First-principles data

Crystal; Space group; Case; Theory; Remark; Result
Ca3MoO6; R-3; -; DFT (PBEsol); -; mean atomic volume 13.7 Å3/atom
MnFe2Ni3; Amm2; (010) surface, 5.2 Å thick; BEEF-vdW; doubtful: it includes the strain energy of another functional's geometry; surface energy 2.06 J m⁻²